DFT results

| formula | space group | functional | result |
|---|---|---|---|
| FePt9Ga2 | P4/mmm | r2SCAN | first-neighbor distance r(Fe–Pt) 2.74 angstrom; distance between nearest platinum atoms 2.74 angstrom; first-neighbor distance r(Pt–Ga) 2.76 angstrom |
| Sc2Cu4As5 | I4/mmm | r2SCAN | first-neighbor distance r(Cu–As) 2.47 angstrom; distance between nearest arsenic atoms 2.67 angstrom; first-neighbor distance r(Sc–As) 2.84 angstrom |
| ZnVF6 | C2/m | r2SCAN+U | first-neighbor distance r(V–F) 1.84 angstrom; first-neighbor distance r(Zn–F) 1.99 angstrom |
| Rb3SmTb2Te6 | C2/m | r2SCAN+rVV10 | first-neighbor distance r(Tb–Te) 3.11 angstrom; first-neighbor distance r(Sm–Te) 3.14 angstrom; first-neighbor distance r(Rb–Te) 3.59 angstrom |
| Sc6CSe5 | C2/m | r2SCAN | first-neighbor distance r(Sc–C) 2.32 angstrom; first-neighbor distance r(Sc–Se) 2.69 angstrom |
| YPd8Zn2 | C2/m | r2SCAN | first-neighbor distance r(Pd–Zn) 2.58 angstrom; first-neighbor distance r(Y–Pd) 2.74 angstrom |
| La2ScAu3Ga4 | P-4m2 | r2SCAN | first-neighbor distance r(Au–Ga) 2.55 angstrom; first-neighbor distance r(Sc–Ga) 2.75 angstrom; first-neighbor distance r(La–Ga) 3.31 angstrom |
| MnS6Br2 | C2/m | r2SCAN+rVV10 | distance between nearest sulfur atoms 2.07 angstrom; first-neighbor distance r(Mn–S) 2.60 angstrom; first-neighbor distance r(Mn–Br) 2.66 angstrom |
| LiBa3Re2O9 | P-3m1 | r2SCAN | first-neighbor distance r(Re–O) 1.88 angstrom; first-neighbor distance r(Li–O) 2.18 angstrom; first-neighbor distance r(Ba–O) 2.83 angstrom |
| Sr2ZnIrO6 | P-1 | r2SCAN | first-neighbor distance r(Ir–O) 1.93 angstrom; first-neighbor distance r(Zn–O) 2.05 angstrom; first-neighbor distance r(Sr–O) 2.54 angstrom |
| sodium lanthanum titanate (NaLaTi2O6) | Pmn2_1 | r2SCAN | first-neighbor distance r(Ti–O) 1.90 angstrom; first-neighbor distance r(Na–O) 2.39 angstrom; first-neighbor distance r(La–O) 2.45 angstrom |
| C20H36NiS8 | P-1 | r2SCAN+rVV10 | first-neighbor distance r(C–H) 1.09 angstrom; distance between nearest carbon atoms 1.40 angstrom; first-neighbor distance r(C–S) 1.70 angstrom; first-neighbor distance r(Ni–S) 2.11 angstrom |